Relaxed structures from a DFT study of an adlayer of CH3O on Al/Cu-terminated θ-CuAl2(101)

They can include metastable forms and reference structures, such as a clean host or a free molecule. Learned potentials proposed many of the starting structures, and made any amorphous part.

A slab (Al48C15Cu24H45O15), relaxed in rev-vdW-DF2 with the first 30 atoms held:
147
Lattice="12.0884 0 0 -3.0221 11.6434 0 0 0 25" pbc="T T F"
Al 3.979 2.763 6
Al 10.023 2.763 6
Al 0.957 6.644 6
Al 7.001 6.644 6
Al -2.065 10.525 6
Al 3.979 10.525 6
Cu 0 1.254 6.348
Cu 6.044 1.254 6.348
Cu 3.022 5.135 6.348
Cu 9.066 5.135 6.348
Cu 0 9.016 6.348
Cu 6.044 9.016 6.348
Al 0.957 3.626 6.696
Al 7.001 3.626 6.696
Al 3.979 7.507 6.696
Al 10.023 7.507 6.696
Al 0.957 11.388 6.696
Al 7.001 11.388 6.696
Al 2.065 1.235 7.896
Al 8.11 1.235 7.896
Al -0.957 5.116 7.896
Al 5.088 5.116 7.896
Al 2.065 8.997 7.896
Al 8.11 8.997 7.896
Cu 3.022 3.607 8.244
Cu 9.066 3.607 8.244
Cu 0 7.488 8.244
Cu 6.044 7.488 8.244
Cu 3.022 11.369 8.244
Cu 9.066 11.369 8.244
Al 5.066 2.094 8.518
Al 11.013 2.076 8.477
Al 1.99 5.926 8.527
Al 8.116 5.977 8.531
Al -0.976 9.892 8.535
Al 5.072 9.838 8.555
Al 0.923 3.55 9.642
Al 6.994 3.57 9.643
Al 4.008 7.402 9.692
Al 10.063 7.496 9.701
Al 0.954 11.337 9.804
Al 7.061 11.509 9.954
Cu 3.024 2.04 10.06
Cu 8.919 2.099 10.226
Cu 6.038 5.949 10.182
Cu 2.962 9.868 10.339
Cu 8.99 9.902 10.319
Al 7.246 0.362 10.381
Al 10.13 4.334 10.409
Al 4.05 4.443 10.424
Cu -0.035 5.956 10.386
Al 1.384 7.937 10.374
Al 7.183 8.194 10.376
Al 0.916 0.654 10.646
Cu 11.17 2.142 10.986
Al 8.237 5.869 11.331
Al -0.909 9.936 11.289
Al 5.33 9.659 11.449
Al 4.999 2.172 11.491
Al 2.101 5.562 11.694
O 6.357 1.008 11.906
Cu 6.219 4.295 11.875
Cu 9.352 7.942 11.926
Cu 0.209 4.088 11.976
Cu 3.454 8.185 11.968
Cu 2.91 0.774 12.063
Al 1.744 10.149 12.603
Al 8.114 10.268 12.627
Al 9.089 3.372 12.74
Al 4.997 6.353 12.717
O 0.076 9.324 12.739
Al -1.233 6.047 12.897
O 6.29 10.296 12.985
C 6.989 0.635 13.133
H 8.061 0.861 13.066
Al 11.632 1.668 13.226
Al 2.149 2.939 13.193
O 3.129 6.181 13.156
H 3.854 11.196 13.279
O 7.378 3.441 13.359
O 4.25 0.029 13.452
O 8.652 8.887 13.61
O 9.758 4.779 13.797
O 2.695 9.284 13.842
O 9.938 2.1 13.897
O 8.64 11.575 13.874
H 6.528 1.154 13.974
C -0.508 9.491 14.053
H -1.34 8.801 14.153
H -0.85 10.527 14.161
H 5.624 2.888 14.308
O 5.691 6.59 14.312
O -0.437 6.674 14.335
H 5.595 8.842 14.308
C 5.887 9.901 14.307
O 3.318 3.443 14.428
C 2.51 6.354 14.443
H 1.812 7.188 14.369
H 7.691 7.274 14.45
O 0.74 2.347 14.457
C 6.557 3.436 14.52
H 5.048 10.522 14.636
H 1.959 5.44 14.692
C 8.399 8.065 14.726
C 4.095 0.358 14.825
H 6.258 4.46 14.771
H 0.25 9.258 14.808
H 3.146 0.895 14.967
H 8.136 5.331 14.979
H 6.717 10.045 15.009
H 9.565 0.473 15.131
C 9.439 1.559 15.129
C 9.162 4.962 15.085
H 9.346 7.616 15.059
H 4.908 1.022 15.166
H 8.372 1.776 15.232
H -0.652 3.694 15.246
H 3.277 6.548 15.198
C 2.903 9.368 15.232
C 9.11 11.302 15.213
H 9.368 10.246 15.301
H 0.927 0.276 15.421
H 7.055 2.993 15.399
C 0.282 3.189 15.527
H 3.727 8.705 15.534
H 3.164 10.395 15.549
H 1.065 11.112 15.469
H 9.141 4.008 15.632
H 7.978 8.632 15.575
H 1.03 3.958 15.749
H 9.739 5.678 15.672
C 5.62 6.547 15.706
C -0.3 6.752 15.712
C 3.434 3.368 15.815
H 2.011 9.059 15.809
H 9.975 1.987 15.992
H 0.677 7.193 15.995
H 8.329 11.547 15.951
H 4.486 3.189 16.114
H 4.985 5.723 16.078
H 6.628 6.404 16.146
H 5.226 7.492 16.131
H -0.353 5.767 16.217
H -1.073 7.401 16.181
H 2.832 2.553 16.266
H 3.12 4.313 16.306
H 0.127 2.58 16.434

A slab (Al48C15Cu24H45O15), relaxed in rev-vdW-DF2 with the first 30 atoms held:
147
Lattice="12.0884 0 0 -3.0221 11.6434 0 0 0 25" pbc="T T F"
Al 3.979 2.763 6
Al 10.023 2.763 6
Al 0.957 6.644 6
Al 7.001 6.644 6
Al -2.065 10.525 6
Al 3.979 10.525 6
Cu 0 1.254 6.348
Cu 6.044 1.254 6.348
Cu 3.022 5.135 6.348
Cu 9.066 5.135 6.348
Cu 0 9.016 6.348
Cu 6.044 9.016 6.348
Al 0.957 3.626 6.696
Al 7.001 3.626 6.696
Al 3.979 7.507 6.696
Al 10.023 7.507 6.696
Al 0.957 11.388 6.696
Al 7.001 11.388 6.696
Al 2.065 1.235 7.896
Al 8.11 1.235 7.896
Al -0.957 5.116 7.896
Al 5.088 5.116 7.896
Al 2.065 8.997 7.896
Al 8.11 8.997 7.896
Cu 3.022 3.607 8.244
Cu 9.066 3.607 8.244
Cu 0 7.488 8.244
Cu 6.044 7.488 8.244
Cu 3.022 11.369 8.244
Cu 9.066 11.369 8.244
Al 5.095 2.108 8.502
Al 11.102 2.115 8.459
Al 2.011 5.952 8.537
Al 8.111 5.997 8.542
Al 5.192 9.83 8.578
Al -0.997 9.875 8.565
Al 0.989 3.569 9.743
Al 7.028 3.608 9.674
Al 3.92 7.403 9.739
Al 10.068 7.495 9.746
Al 0.945 11.273 9.797
Al 7.176 11.487 10.05
Cu 3.079 2.034 10.105
Cu 9.049 2.036 10.102
Cu 3.082 9.792 10.071
Cu -0.012 5.919 10.158
Cu 6.019 6.006 10.203
Al 7.402 0.237 10.327
Al 3.985 4.493 10.438
Al 7.174 8.297 10.405
Cu 9.107 9.929 10.396
Al 10.122 4.295 10.541
Al 1.03 8.221 10.457
Al 1.099 0.554 10.763
Cu 11.357 2.13 10.906
Al 5.205 2.175 11.309
Al 8.227 5.986 11.338
Al 5.144 9.45 11.577
Al -0.771 9.789 11.646
Al 2.018 5.734 11.661
O 6.529 0.987 11.773
Cu 6.148 4.365 11.894
Cu 0.07 4.312 12.034
Cu 9.421 8.008 11.993
Cu 2.988 8.387 11.974
Cu 3.172 0.744 12.105
Al 4.954 6.694 12.543
Al 7.906 10.306 12.667
H 8.278 0.898 12.867
C 7.193 0.817 13.028
Al 2.064 2.963 13.098
Al 9.004 3.965 13.068
O 3.137 6.347 13.056
O 6.097 10.106 13.077
Al 11.396 1.818 13.194
Al -1.206 6.251 13.21
O -0.062 9.579 13.375
H 3.926 11.468 13.424
O 4.496 0.027 13.488
O 7.263 3.768 13.53
Al 1.785 9.862 13.476
O 8.691 9.035 13.638
H 6.867 1.594 13.719
O 11.261 0.089 13.865
O 9.811 2.493 13.927
O 5.717 6.847 14.117
O 9.584 5.237 14.26
H -1.136 11.111 14.311
H 4.794 1.842 14.416
O 0.62 2.402 14.353
O 3.187 3.463 14.382
H 1.61 6.033 14.414
C 2.654 6.364 14.429
H 4.634 9.372 14.357
C 5.587 9.917 14.408
H 5.489 4.179 14.508
H 7.804 7.375 14.494
C -0.704 10.124 14.542
O -0.399 6.957 14.572
C 4.682 0.782 14.676
C 6.547 3.995 14.744
H 2.7 7.39 14.813
C 8.482 8.2 14.76
H -1.479 9.426 14.862
H 5.394 10.889 14.887
H 9.083 0.885 15.024
H 3.26 5.677 15.016
H 6.298 9.347 15.012
C 9.27 1.956 15.147
H 9.454 7.79 15.073
O 2.358 9.507 15.093
H 5.573 0.441 15.227
H -0.746 3.711 15.242
H 3.809 0.689 15.345
H 0.946 4.214 15.348
H 6.944 4.86 15.288
C 8.488 11.468 15.268
H 8.323 2.444 15.388
H 6.59 3.105 15.402
C 0.275 3.347 15.387
H 0.03 10.232 15.353
H 9.128 10.592 15.368
C 5.445 6.922 15.489
H 8.06 8.76 15.614
H -0.067 0.688 15.71
C 9.46 5.241 15.687
H 4.676 7.675 15.734
C 3.242 3.27 15.767
H 7.544 11.283 15.8
H 5.099 5.957 15.903
C -0.056 7.225 15.891
H 0.723 8.003 15.938
H 9.975 2.105 15.98
H 8.747 6.015 16.009
H 6.364 7.194 16.044
H 2.632 2.413 16.111
H 4.28 3.079 16.098
H 9.093 4.275 16.052
H 10.43 5.446 16.152
H 2.892 4.165 16.322
H 0.366 2.864 16.374
H 0.346 6.327 16.411
C 2.538 9.809 16.439
H -0.922 7.581 16.488
H 3.464 10.397 16.607
H 1.699 10.393 16.871
H 2.631 8.88 17.038

A slab (Al48C15Cu24H45O15), relaxed in rev-vdW-DF2 with the first 30 atoms held:
147
Lattice="12.0884 0 0 -3.0221 11.6434 0 0 0 25" pbc="T T F"
Al 3.979 2.763 6
Al 10.023 2.763 6
Al 0.957 6.644 6
Al 7.001 6.644 6
Al -2.065 10.525 6
Al 3.979 10.525 6
Cu 0 1.254 6.348
Cu 6.044 1.254 6.348
Cu 3.022 5.135 6.348
Cu 9.066 5.135 6.348
Cu 0 9.016 6.348
Cu 6.044 9.016 6.348
Al 0.957 3.626 6.696
Al 7.001 3.626 6.696
Al 3.979 7.507 6.696
Al 10.023 7.507 6.696
Al 0.957 11.388 6.696
Al 7.001 11.388 6.696
Al 2.065 1.235 7.896
Al 8.11 1.235 7.896
Al -0.957 5.116 7.896
Al 5.088 5.116 7.896
Al 2.065 8.997 7.896
Al 8.11 8.997 7.896
Cu 3.022 3.607 8.244
Cu 9.066 3.607 8.244
Cu 0 7.488 8.244
Cu 6.044 7.488 8.244
Cu 3.022 11.369 8.244
Cu 9.066 11.369 8.244
Al 1.929 5.879 8.549
Al 8.092 5.976 8.496
Al -1.003 9.865 8.509
Al 5.051 2.084 8.55
Al 11.018 2.079 8.552
Al 5.039 9.825 8.601
Al 3.962 7.397 9.614
Al 7.017 3.546 9.673
Al 0.922 3.591 9.71
Al 10.062 7.468 9.723
Al 0.969 11.289 9.784
Al 7.023 11.501 9.957
Cu 2.99 2.032 10.074
Cu 5.992 5.908 10.102
Cu 8.954 2.093 10.305
Al 10.067 4.405 10.319
Al 1.331 7.942 10.344
Al 7.104 8.283 10.327
Cu 8.952 9.955 10.324
Al 7.217 0.369 10.408
Cu -0.053 5.914 10.443
Al 0.851 0.684 10.545
Al 4.011 4.458 10.472
Cu 2.962 9.804 10.457
Cu 11.198 2.354 11.165
Al 8.159 5.867 11.226
Al -0.931 9.932 11.236
Al 4.929 2.186 11.51
Al 5.227 9.64 11.56
Al 2.033 5.497 11.693
O 6.276 1.004 11.904
Cu 6.162 4.3 11.893
Cu 9.108 8 11.852
Cu 2.894 0.625 11.987
Cu 3.479 7.951 11.976
Cu 1.421 2.74 12.068
Al 5.766 7.001 12.402
O 0.157 9.057 12.496
Al -0.359 4.557 12.604
Al 8.039 10.256 12.629
Al 9.041 3.148 12.669
Al 1.781 9.987 12.723
O 6.229 10.374 13.042
H 7.94 0.839 13.128
O 2.488 6.557 13.101
H -1.085 7.51 13.056
C 6.851 0.716 13.178
O 7.417 3.536 13.406
Al 11.601 1.651 13.454
O 10.075 4.5 13.518
C -0.239 8.081 13.476
H 3.624 11.315 13.458
O 1.03 11.475 13.455
O 8.575 8.856 13.638
H 0.608 7.408 13.661
O 8.765 11.505 13.824
H 6.414 1.373 13.93
O 9.796 1.859 13.905
H 8.503 5.824 13.894
H -1.626 10.286 13.903
H 3.954 5.398 14.033
O 6.296 6.698 14.063
O 2.573 9.309 14.156
H 1.671 0.347 14.291
Al 1.651 3.318 14.322
C 9.468 5.511 14.326
C 3.223 6.199 14.254
O 0.555 4.831 14.364
H 10.12 6.387 14.388
H -0.546 8.586 14.405
C 5.828 10.031 14.391
C -2.048 11.155 14.416
H 4.732 10.034 14.464
H 5.769 3.958 14.574
H 3.75 7.088 14.617
H 6.186 9.026 14.633
C 4.226 0.413 14.74
H 4.242 1.513 14.666
C 6.817 3.639 14.691
H 2.548 5.846 15.047
C 8.69 8.564 15.012
O 0.293 2.235 15.074
H 6.263 10.759 15.091
H 5.158 0.059 15.208
H 6.805 2.674 15.225
H 8.221 7.6 15.232
H 8.343 1.422 15.326
C 9.383 1.77 15.273
H 7.334 4.37 15.329
H 9.748 8.516 15.327
H 3.392 0.142 15.415
H 9.3 5.133 15.35
C 5.973 6.643 15.419
O 2.883 3.299 15.529
C 2.111 9.065 15.461
H -2.186 10.923 15.481
H -0.175 6.32 15.64
H 1.907 7.991 15.623
H 8.197 9.336 15.628
C 0.11 5.257 15.656
H 5.278 5.819 15.656
H 1.18 9.613 15.704
H 10.007 1.041 15.805
H 9.466 2.747 15.779
H 5.509 7.578 15.793
H -0.748 4.658 15.998
H 6.881 6.47 16.029
H 2.876 9.372 16.202
C 0.321 1.793 16.433
H 0.93 5.139 16.385
H -0.213 0.84 16.55
H 1.365 1.652 16.752
C 3.331 3.748 16.768
H 3.509 4.842 16.781
H 4.291 3.259 17.028
H -0.155 2.543 17.087
H 2.615 3.522 17.585

A slab (Al48C15Cu24H45O15), relaxed in rev-vdW-DF2 with the first 30 atoms held:
147
Lattice="12.0884 0 0 -3.0221 11.6434 0 0 0 25" pbc="T T F"
Al 3.979 2.763 6
Al 10.023 2.763 6
Al 0.957 6.644 6
Al 7.001 6.644 6
Al -2.065 10.525 6
Al 3.979 10.525 6
Cu 0 1.254 6.348
Cu 6.044 1.254 6.348
Cu 3.022 5.135 6.348
Cu 9.066 5.135 6.348
Cu 0 9.016 6.348
Cu 6.044 9.016 6.348
Al 0.957 3.626 6.696
Al 7.001 3.626 6.696
Al 3.979 7.507 6.696
Al 10.023 7.507 6.696
Al 0.957 11.388 6.696
Al 7.001 11.388 6.696
Al 2.065 1.235 7.896
Al 8.11 1.235 7.896
Al -0.957 5.116 7.896
Al 5.088 5.116 7.896
Al 2.065 8.997 7.896
Al 8.11 8.997 7.896
Cu 3.022 3.607 8.244
Cu 9.066 3.607 8.244
Cu 0 7.488 8.244
Cu 6.044 7.488 8.244
Cu 3.022 11.369 8.244
Cu 9.066 11.369 8.244
Al 5.045 2.09 8.525
Al -1.057 9.797 8.535
Al 4.996 9.837 8.515
Al 11.161 2.102 8.572
Al 2.112 5.978 8.582
Al 8.125 5.99 8.632
Al 0.888 11.419 9.594
Al 6.913 3.373 9.797
Al -1.912 7.393 9.78
Al 4.045 7.385 9.857
Al 7.021 11.392 9.866
Al 1.081 3.453 9.956
Cu 3.081 2.039 10.145
Cu 0.128 5.83 10.142
Cu 2.763 9.858 10.148
Al 6.824 8.629 10.215
Al 7.218 0.411 10.34
Cu 9.138 2.02 10.294
Cu 6.236 5.932 10.33
Cu 9.051 9.791 10.293
Al 1.269 0.364 10.376
Al 10.539 4.112 10.484
Al 4.185 4.413 10.526
Al 1.043 8.073 10.599
Cu 4.936 9.801 11.084
Cu -0.558 9.908 11.071
Cu 8.296 7.226 11.35
Al 8.287 4.862 11.532
Al 2.17 5.823 11.621
Cu 3.233 8.195 12.006
Al 4.339 2.276 12.174
Cu 0.243 4.251 12.244
Al 1.585 10.492 12.194
Al 10.691 2.11 12.291
Cu 6.126 4.122 12.257
Al -1.817 8.255 12.394
Al 8.192 10.341 12.462
Al 5.89 8.025 12.605
O 5.05 0.621 12.711
O 11.49 0.485 12.996
H 3.931 11.501 13.027
H 6.801 1.628 13.182
H 1.05 1.696 13.349
H -1.606 11.603 13.344
C 6.317 0.666 13.408
O 6.747 9.665 13.424
O 9.429 9.484 13.566
O 2.227 9.646 13.624
C 0.681 0.715 13.664
O 3.315 2.57 13.685
O -1.112 7.191 13.726
O 9.624 2.379 13.806
H 5.993 11.589 13.787
Al 8.129 3.541 13.92
Al 2.009 3.915 13.938
Al -1.046 5.321 14.033
H 0.909 7.585 14.066
Al 5.133 5.205 14.207
O 5.578 7.087 14.189
H -0.166 8.983 14.202
H 4.923 10.233 14.241
C 5.966 10.576 14.217
H 8.161 6.78 14.289
O 9.222 4.987 14.422
C -0.073 7.912 14.431
H 6.166 0.572 14.488
O 3.261 5.197 14.471
H 0.55 0.71 14.753
C 3.909 2.075 14.914
H 4.981 2.325 14.938
H 3.768 0.985 14.971
H 11.369 2.625 14.973
H 2.922 7.192 14.952
C 9.412 9.545 14.997
C 2.168 9.876 15.011
C 10.34 2.246 15.073
C 8.511 6.073 15.061
H 8.481 10.02 15.34
H 1.393 10.62 15.279
H 6.353 10.613 15.25
H 10.356 1.188 15.372
O 7.393 2.888 15.355
O 1.347 3.201 15.384
C 2.793 6.198 15.407
H 9.474 8.536 15.421
H -1.823 10.14 15.361
H 3.133 10.249 15.404
H -0.165 7.744 15.511
C 5.706 7.788 15.457
H 6.661 8.331 15.481
H 7.65 5.668 15.614
H 1.729 6.025 15.627
H 4.874 8.496 15.578
H 1.934 8.947 15.559
O -0.437 5.394 15.685
H 3.414 2.542 15.767
H 9.827 2.833 15.844
H 9.18 6.59 15.757
H 8.033 0.963 15.88
O 5.585 5.007 15.872
C 7.519 1.859 16.283
H 3.38 6.136 16.335
H 5.684 7.046 16.259
H 6.52 1.529 16.635
C 1.316 3.275 16.771
C -1 5.604 16.944
H 4.957 3.41 17.062
C 5.466 4.391 17.108
H 10.177 4.994 17.114
H -1.287 6.667 17.114
H 8.083 2.179 17.183
H 1.954 2.49 17.233
H 0.288 3.118 17.151
H 1.662 4.25 17.165
H 6.463 4.219 17.557
H -0.278 5.342 17.738
H 4.887 5.023 17.816

A slab (Al48C15Cu24H45O15), relaxed in rev-vdW-DF2 with the first 30 atoms held:
147
Lattice="12.0884 0 0 -3.0221 11.6434 0 0 0 25" pbc="T T F"
Al 3.979 2.763 6
Al 10.023 2.763 6
Al 0.957 6.644 6
Al 7.001 6.644 6
Al -2.065 10.525 6
Al 3.979 10.525 6
Cu 0 1.254 6.348
Cu 6.044 1.254 6.348
Cu 3.022 5.135 6.348
Cu 9.066 5.135 6.348
Cu 0 9.016 6.348
Cu 6.044 9.016 6.348
Al 0.957 3.626 6.696
Al 7.001 3.626 6.696
Al 3.979 7.507 6.696
Al 10.023 7.507 6.696
Al 0.957 11.388 6.696
Al 7.001 11.388 6.696
Al 2.065 1.235 7.896
Al 8.11 1.235 7.896
Al -0.957 5.116 7.896
Al 5.088 5.116 7.896
Al 2.065 8.997 7.896
Al 8.11 8.997 7.896
Cu 3.022 3.607 8.244
Cu 9.066 3.607 8.244
Cu 0 7.488 8.244
Cu 6.044 7.488 8.244
Cu 3.022 11.369 8.244
Cu 9.066 11.369 8.244
Al -0.989 9.828 8.535
Al 11.036 2.037 8.601
Al 5.083 2.139 8.56
Al 8.018 5.934 8.559
Al 2.006 5.977 8.577
Al 5.138 9.915 8.591
Al 0.904 3.551 9.577
Al 0.964 11.332 9.638
Al 3.99 7.484 9.665
Al 9.982 7.459 9.713
Al 7.021 3.595 9.83
Al 7.035 11.338 9.933
Cu 2.989 1.993 10.147
Cu 3.176 9.768 10.168
Cu 9.133 9.772 10.23
Cu 9.044 1.979 10.266
Cu 5.965 6.061 10.328
Al 1.064 0.418 10.448
Al 6.666 0.662 10.408
Al 10.179 4.31 10.369
Cu -0.088 6.137 10.427
Al 7.169 8.229 10.41
Al 1.172 8.293 10.38
Al 4.221 4.151 10.557
Al 2.124 5.616 11.398
Al 8.189 5.675 11.445
Al -0.882 9.692 11.602
Cu 0.134 4.145 11.831
Al 4.857 10.167 11.94
Cu 1.559 10.322 11.893
Cu 3.058 0.461 11.98
Cu 6.175 4.343 12.128
Cu 7.456 10.014 12.066
Cu 8.025 1.026 12.341
Al 2.286 3.012 12.332
Al 4.72 6.936 12.342
Al 10.46 2.491 12.392
Al 5.519 1.959 12.547
Al -1.128 6.585 12.706
O 2.908 6.657 12.717
O 9.126 6.354 12.879
O -1.165 8.461 12.979
O 4.812 8.649 13.076
H 1.104 7.459 13.323
O 5.462 5.867 13.545
O 10.93 1.156 13.562
Al 7.835 3.296 13.614
C 2.157 7.497 13.608
H 2.503 8.536 13.557
O 9.646 3.479 13.741
H 8.264 8.011 13.778
H -2.483 11.612 13.783
H 0.808 1.716 13.975
O 2.775 3.119 14.013
C 8.446 6.951 14.005
Al 9.432 0.184 14.082
O 7.288 10.246 14.131
C 0.112 0.895 14.185
O -0.482 6.042 14.227
H 7.494 6.43 14.166
O 5.147 1.304 14.25
C -0.938 8.949 14.319
Al 1.043 11.469 14.268
H -1.241 9.999 14.391
C 4.883 8.741 14.522
H 2.251 7.115 14.636
H 0.128 8.883 14.572
H 1.653 4.758 14.663
C 4.928 5.518 14.819
H 4.687 9.777 14.825
H -0.719 3.657 14.864
H 4.883 4.427 14.91
H 3.909 5.914 14.948
H 9.074 6.851 14.901
H 5.867 8.408 14.862
C 10.289 3.574 15.031
C 2.108 3.822 15.033
H 4.108 8.114 14.973
H -1.515 8.359 15.037
O 7.371 3.967 15.138
O 2.095 10.282 15.061
H 9.018 9.732 15.181
O 2.696 0.093 15.328
H -0.022 0.81 15.273
C 7.946 9.868 15.344
H 1.302 3.212 15.484
H 9.932 4.477 15.533
C 5.597 1.677 15.567
H 6.692 1.687 15.597
H 10.056 2.686 15.638
H 5.572 5.918 15.621
C -0.302 6.231 15.598
O 9.095 0.642 15.736
H 7.529 8.925 15.741
H 5.2 2.666 15.826
H 2.814 4.07 15.846
H 0.445 7.015 15.818
H 0.051 5.302 16.078
H -1.238 6.519 16.119
H 7.812 10.647 16.11
H 5.229 0.937 16.291
C 1.911 9.712 16.331
H 2.429 8.736 16.399
H 4.396 11.252 16.45
C 7.523 4.037 16.519
C 2.562 0.639 16.612
H 2.807 1.717 16.637
H 0.844 9.54 16.577
C 8.395 0.008 16.78
H 8.05 4.965 16.818
H 8.094 3.183 16.93
H 1.516 0.532 16.962
H 6.535 4.052 17.023
H 2.328 10.353 17.135
H 5.947 10.809 17.215
H 3.205 0.133 17.359
H 8.203 0.729 17.594

A slab (Al48C15Cu24H45O15), relaxed in rev-vdW-DF2 with the first 30 atoms held:
147
Lattice="12.0884 0 0 -3.0221 11.6434 0 0 0 25" pbc="T T F"
Al 3.979 2.763 6
Al 10.023 2.763 6
Al 0.957 6.644 6
Al 7.001 6.644 6
Al -2.065 10.525 6
Al 3.979 10.525 6
Cu 0 1.254 6.348
Cu 6.044 1.254 6.348
Cu 3.022 5.135 6.348
Cu 9.066 5.135 6.348
Cu 0 9.016 6.348
Cu 6.044 9.016 6.348
Al 0.957 3.626 6.696
Al 7.001 3.626 6.696
Al 3.979 7.507 6.696
Al 10.023 7.507 6.696
Al 0.957 11.388 6.696
Al 7.001 11.388 6.696
Al 2.065 1.235 7.896
Al 8.11 1.235 7.896
Al -0.957 5.116 7.896
Al 5.088 5.116 7.896
Al 2.065 8.997 7.896
Al 8.11 8.997 7.896
Cu 3.022 3.607 8.244
Cu 9.066 3.607 8.244
Cu 0 7.488 8.244
Cu 6.044 7.488 8.244
Cu 3.022 11.369 8.244
Cu 9.066 11.369 8.244
Al 8.017 5.943 8.549
Al -1.009 9.829 8.536
Al 11.063 2.077 8.594
Al 5.087 2.153 8.561
Al 2.006 5.98 8.575
Al 5.079 9.861 8.565
Al 0.926 3.561 9.6
Al 0.967 11.3 9.649
Al 3.998 7.479 9.695
Al 6.984 11.395 9.729
Al 7.05 3.639 9.847
Al 9.963 7.487 9.75
Cu 3.121 9.767 10.138
Cu 3.034 1.976 10.166
Cu 9.054 2.019 10.282
Cu 9.075 9.8 10.285
Al 1.091 0.397 10.423
Al 6.721 0.732 10.352
Al 10.146 4.361 10.373
Cu 5.967 6.036 10.354
Al 7.172 8.2 10.398
Al 1.16 8.286 10.393
Cu -0.109 6.167 10.452
Al 4.258 4.129 10.592
Al 2.145 5.65 11.37
Al 8.193 5.746 11.499
Al -0.883 9.614 11.639
Cu 0.105 4.205 11.831
Cu 7.01 10.193 11.801
Cu 3.045 0.395 11.959
Cu 1.577 10.263 11.967
Cu 6.249 4.303 12.187
Cu 8.073 0.913 12.315
Al 2.234 3.046 12.26
Al 4.136 10.277 12.305
Al 10.462 2.536 12.404
Al 4.729 7.019 12.371
Al 5.436 1.964 12.507
O 2.964 6.573 12.75
Al -1.134 6.515 12.815
O 9.104 6.348 12.994
O -1.096 8.387 13.045
O 4.656 8.707 13.19
O 10.97 1.155 13.511
O 5.612 6.004 13.534
Al 7.834 2.998 13.692
H -2.413 11.641 13.657
O 9.62 3.458 13.792
H 1.215 6.75 13.832
H 2.248 8.227 13.82
O 7.166 10.193 13.785
H 0.839 1.74 13.915
O 2.745 3.181 13.93
C 2.24 7.127 13.866
H 8.759 8.917 13.958
Al 9.494 0.174 14.072
C 0.165 0.897 14.103
O 5.041 1.333 14.219
C 8.509 6.354 14.312
H 7.556 6.886 14.265
Al 1.229 11.31 14.265
O -0.591 5.981 14.385
C -0.878 8.869 14.391
H -1.129 9.933 14.439
H 4.304 4.821 14.627
H 8.319 5.325 14.645
C 4.868 8.791 14.621
C 8.123 9.537 14.6
H 1.206 4.365 14.685
H 0.178 8.745 14.672
C 5.132 5.526 14.789
H 2.698 6.781 14.804
H -0.724 3.566 14.898
H 5.822 8.32 14.876
H 4.865 9.842 14.929
C 2.021 3.7 15.019
H 9.189 6.839 15.019
C 10.289 3.46 15.077
H -1.506 8.317 15.098
H 4.045 8.296 15.144
O 2.78 0.019 15.178
H 0.042 0.772 15.188
H 8.745 10.25 15.159
O 2.297 10.265 15.2
H 5.951 5.001 15.299
H 7.622 8.891 15.344
H 5.165 3.057 15.385
O 7.415 3.184 15.352
H 4.791 6.347 15.44
C 4.882 2.013 15.492
H 10.078 2.529 15.621
H 1.586 2.887 15.632
H 2.688 4.282 15.684
H 9.941 4.321 15.657
C -0.339 6.167 15.743
O 9.429 0.426 15.789
H 3.837 1.926 15.802
H 0.479 6.89 15.925
H 5.55 1.531 16.222
H -0.041 5.216 16.22
H -1.228 6.535 16.295
H 7.454 0.2 16.436
C 2.239 9.841 16.538
C -0.618 11.447 16.51
H 1.45 0.319 16.728
C 7.584 3.502 16.692
H 1.382 9.163 16.73
H -0.771 10.372 16.742
C 8.497 0.038 16.766
H 7.839 4.573 16.835
H 3.159 9.287 16.803
H 5.583 10.611 17.034
H 3.151 0.187 17.233
H 8.384 2.905 17.164
H 6.649 3.315 17.259
H 2.157 10.685 17.25
H 8.657 0.622 17.69
